Calculated properties

formula; symmetry; method; result
ordered PdIn₀.₅Al₀.₅; P4/mmm; SevenNet-l3i5 (machine-learned potential); "shear modulus (Hill average) 19.01 GPa; Young's modulus (Hill average) 53.92 GPa; elastic constant C11 124.5 GPa; elastic constant C12 112.7 GPa; elastic constant C13 93.67 GPa; elastic constant C33 136.9 GPa"
B2 ScIr; -; r²SCAN; "shear modulus (Hill average) 58.06 GPa; Young's modulus (Hill average) 157.3 GPa; elastic constant C11 220.2 GPa; elastic constant C12 161.1 GPa; elastic constant C44 91.04 GPa; Poisson's ratio (Hill average) 0.355"
Ca₂TiSnO₆; Fm-3m; rigid-ion Morse (force field); "shear modulus (Hill average) 95.76 GPa; Young's modulus (Hill average) 241.4 GPa; elastic constant C11 296.1 GPa; elastic constant C12 104.1 GPa; elastic constant C44 95.57 GPa; highest zone-centre vibration of the computed cell 946.0 cm⁻¹"
BaSrZnSeO₆; F-43m; MACE-MPA-0+D3(BJ) (machine-learned potential); "shear modulus (Hill average) 66.99 GPa; Young's modulus (Hill average) 171.9 GPa; highest zone-centre vibration of the computed cell 621.1 cm⁻¹; Poisson's ratio (Hill average) 0.283; longitudinal speed of sound in a polycrystal 5.983 km/s; transverse speed of sound in a polycrystal 3.291 km/s"
TiAg₅; P4/mmm; EAM (force field); "shear modulus (Hill average) 29.98 GPa; Young's modulus (Hill average) 82.05 GPa; elastic constant C11 163.2 GPa; elastic constant C12 61.75 GPa; elastic constant C13 91.78 GPa; elastic constant C33 120.2 GPa"
Nb₄AuAlC₂; P-6m2; PET-MAD-S 1.6 (machine-learned potential); "shear modulus (Hill average) 83.64 GPa; Young's modulus (Hill average) 217.3 GPa; elastic constant C11 282.9 GPa; elastic constant C12 102.7 GPa; elastic constant C13 143.0 GPa; elastic constant C33 283.2 GPa"
AgIn₂; Fm-3m; PET-OMAD-S (machine-learned potential); "shear modulus (Hill average) 11.46 GPa; Young's modulus (Hill average) 32.22 GPa; elastic constant C11 69.98 GPa; elastic constant C12 50.04 GPa; elastic constant C44 12.58 GPa; highest zone-centre vibration of the computed cell 151.2 cm⁻¹"
ordered Mg₀.₂₅Hg₀.₇₅Te; P-43m; r²SCAN; "shear modulus (Hill average) 13.73 GPa; Young's modulus (Hill average) 36.91 GPa; elastic constant C11 50.07 GPa; elastic constant C12 33.99 GPa; elastic constant C44 19.66 GPa"
Zr₄InO₂S; P-6m2; SevenNet-0 (machine-learned potential); "shear modulus (Hill average) 45.00 GPa; Young's modulus (Hill average) 121.5 GPa; elastic constant C11 231.1 GPa; elastic constant C12 162.5 GPa; elastic constant C13 67.46 GPa; elastic constant C33 192.4 GPa"
MgZn₂In₂O₆; R3m; MACE-MPA-0 (machine-learned potential); "shear modulus (Hill average) 45.68 GPa; Young's modulus (Hill average) 122.0 GPa; elastic constant C11 198.9 GPa; elastic constant C12 123.6 GPa; elastic constant C13 74.74 GPa; elastic constant C33 178.5 GPa"
In₃P₂As; I-4m2; GFN1-xTB (tight binding); "shear modulus (Hill average) 20.86 GPa; Young's modulus (Hill average) 56.30 GPa; elastic constant C11 95.57 GPa; elastic constant C12 38.86 GPa; elastic constant C13 52.55 GPa; elastic constant C33 81.50 GPa"
NiSc₂SiO₆; R-3; PBEsol; "shear modulus (Hill average) 75.93 GPa; Young's modulus (Hill average) 197.5 GPa; elastic constant C11 334.0 GPa; elastic constant C12 171.0 GPa; elastic constant C13 86.51 GPa; elastic constant C33 208.2 GPa"
Ca₂AgY; P4mm; PET-OMAD-S (machine-learned potential); "shear modulus (Hill average) 16.85 GPa; Young's modulus (Hill average) 42.61 GPa; elastic constant C11 58.18 GPa; elastic constant C12 18.07 GPa; elastic constant C13 20.21 GPa; elastic constant C33 41.11 GPa"
CdSbP; C2; B3LYP; "shear modulus (Hill average) 19.62 GPa; Young's modulus (Hill average) 48.98 GPa; Poisson's ratio (Hill average) 0.248; longitudinal speed of sound in a polycrystal 3.396 km/s; transverse speed of sound in a polycrystal 1.966 km/s; elastic Debye temperature 211.7 K"
ZrSn₂O₆; P-31m; LDA; "shear modulus (Hill average) 98.96 GPa; Young's modulus (Hill average) 256.2 GPa; elastic constant C11 362.3 GPa; elastic constant C12 172.6 GPa; elastic constant C13 155.8 GPa"
RhIr₂Al₃; P4/mmm; PET-OMat-S (machine-learned potential); "shear modulus (Hill average) 101.7 GPa; Young's modulus (Hill average) 263.5 GPa; elastic constant C11 323.8 GPa; elastic constant C12 160.0 GPa; elastic constant C13 162.3 GPa; elastic constant C33 313.6 GPa"